Computed values

1. BaThS6 [Pm-3]: r2SCAN average sound velocity v_m 3.22 km s⁻¹, maximum speed of sound in any direction 4.88 km s⁻¹, minimum acoustic velocity v_min over all propagation directions 2.87 km s⁻¹, characteristic acoustic impedance of the polycrystalline material 25.2 MRayl, κ_min (Cahill, 300 K) 0.69 W/mK